Computed values

| Compound | Symmetry | Method | Remark | Energy of mixing from Cs2NaTaSe4 and Cs2NaTaTe4 in the I-42m structure [meV/atom] |
|---|---|---|---|---|
| Cs2NaTaTeSe3 | Cm | HSE06 | doubtful: it includes the strain energy of another functional's geometry | -3.112 |